Calculated properties

| Compound | Space group | System | Theory | Remark | Result |
|---|---|---|---|---|---|
| β-Si3N4(0001) (NH2: 6.0 nm⁻², NH: 6.0 nm⁻²) | - | band of the antisymmetric N-H stretch of weakly hydrogen-bonded NH2 bonded to Si (4 modes per cell) at the reacting site before the step N-H* + HfCl4 → N-HfCl3* + HCl, in-plane cell area of 1.5 nm² | rev-vdW-DF2 | such values missed their lab check in r2SCAN+rVV10 | harmonic vibrational frequency (intensity-weighted average) 3491 1/cm |
| Y | P6_3/mmc | (0001) cleavage, bulk interplanar distance at the cut d = 2.85 Å | r2SCAN | a lower, probably false magnetic state was set aside | unrelaxed separation energy at an opening displacement of 1.15 Å 0.720 J/m²; unrelaxed separation energy at an opening displacement of 1.4 Å 0.927 J/m²; unrelaxed separation energy at an opening displacement of 1.9 Å 1.302 J/m²; unrelaxed separation energy at an opening displacement of 2.6 Å 1.696 J/m²; unrelaxed separation energy at an opening displacement of 3.6 Å 2.028 J/m²; rigid separation energy in the large-separation limit 2.224 J/m² |
| the third transition state in the aqueous cleavage of the Si-Sb bond of SiH2(OH)-SbH2 (a cluster model of antimony-doped silicon) by water (helped by NH3) | - | 3 further explicit waters, etchant at 1 mol/L, associative path; at this point: H transfer | B3LYP-D4/C-PCM | - | distance between the central Si and the leaving Sb 4.325 Å; modulus of the imaginary frequency ω_i 1262 1/cm |
| one Cs atom on free-standing monolayer h-BN with a six-atom hole (one ring) | - | - | r2SCAN+rVV10 | not checked against measurements; leaving the opening costs more | through-plane migration barrier across the sheet from the landing site 0.25 eV |
| amorphous In-Ga-Zn oxide (In:Ga:Zn = 1:4:1) | - | Ga atom (neighbours O at 1.83, 1.89 and 1.91 Å; H at 1.55 Å; nearest metal Zn at 3.12 Å; 1.55 Å from the defect) at an O vacancy with one H 2.5 Å away (charge +1; as H on metal; the missing O was bonded to 3 Ga; the metals nearest to the vacant site are Ga at 1.8 Å, Ga at 2.2 Å, Ga at 2.3 Å, Zn at 2.8 Å and Ga at 3.1 Å) | HSE06 ΔSCF on r2SCAN geometries | not checked against measurements; a learned potential made the glass; without the cell's charged background, about 0.2 eV higher per unit of positive charge | XPS chemical shift ΔE_b of the Ga 2p level relative to its mean in the defect-free film -0.29 eV |
| bare Pd(111) | - | ordered monolayer of the phosphonic acid C12H27O3P (R-PO(OH)2 → RPO3H* + ½ H2, R = dodecyl), 4.36 molecules per nm², 2 per cell | rev-vdW-DF2 | not checked against measurements; r2SCAN+rVV10's magnetism here may be an artefact | work function of the surface without the monolayer 5.57 eV |
| bare molybdenum (110) substrate | - | band of the up-and-down vibration of H bonded to three Mo (mixed with the in-plane vibration of H bonded to three Mo; one mode per cell) at the reacting site after the step Et* → CH2=CH2* + H* (earlier: Et is adsorbed alone), in-plane cell area of 1.1 nm² | r2SCAN+rVV10 | the product may have lower forms | fraction of the band's vibrational character from the assigned motion 64 % |
| O_i near the interfaces of the ZrO2/SiO2/Si(001) stack | - | 2.4 Å into the amorphous SiO2 from interface 3, the second interface of SiO2 with ZrO2, bonded to 2 Si at charge 0, bonded to 2 Si at charge -2, Fermi level at the VBM of Si, against O2 molecules | r2SCAN | one site in one model; the defect moves or rebonds away from this site; not converged with the cell's size; not checked against measurements | E^f (q = -1) 0.08 eV |
| amorphous oxide of In and Ga in the atomic ratio 3:1 | - | O atom (bonded to 4 In; 2.91 Å from the defect) at interstitial H (charge +1; as a hydroxyl; nearest metals In at 2.4 Å, In at 2.4 Å, In at 2.8 Å, In at 2.9 Å and In at 2.9 Å) | HSE06 on r2SCAN geometries | such values missed their lab check; a learned potential made the glass | nuclear quadrupole coupling constant C_Q of ¹⁷O -2.59 MHz |
| β-Ga2O3 | C2/m | Mg on Ga's site next to S on O's site, charge 0, spin 1/2, on the O site with 3 Ga at a mean 1.91 Å and the Ga site with 6 O at a mean 2.00 Å, about C1 symmetry, nucleus: Mg with 5 O at 1.97 to 2.14 Å and 1 S at 2.55 Å, part of the defect, 2.55 Å from the atom with the most spin | HSE06 | this charge is never the stable one; the isotropic part lacks core polarization | smallest-magnitude principal value of the ²⁵Mg hyperfine tensor -0.81 MHz; ²⁵Mg HFC principal component A_ii (middle in magnitude) -0.82 MHz; largest-magnitude principal value of the ²⁵Mg hyperfine tensor -3.57 MHz |
| reaction Rh(cod)(Cp)* → Rh(cyclo[CCHCHCHCH])(cod)* + H* on Rh(100) | - | cod: 1,5-cyclooctadiene | harmonic transition-state theory on RPBE//rev-vdW-DF2 | - | 200 °C forward rate constant, log10(k/s⁻¹) 4.9; 300 °C forward rate constant, log10(k/s⁻¹) 6.3; 400 °C forward rate constant, log10(k/s⁻¹) 7.2; common logarithm of the reaction probability per molecule striking the surface from the gas at 300 °C -8.9 |
| Si(100)-(2×1):H with one H bonded to each Si of every dimer | - | band of the Si-H stretch of SiH bonded to three Si (5 modes per cell) at the reacting site before the step Si-H* + Hf(MeCp)2Me(OMe) → Si-Hf(MeCp)2(OMe)* + CH4, in-plane cell area of 1.2 nm² | r2SCAN+rVV10 | - | ν̃_harm of the band's lowest-wavenumber component 2152 1/cm; upper end of the band's harmonic frequency range 2161 1/cm |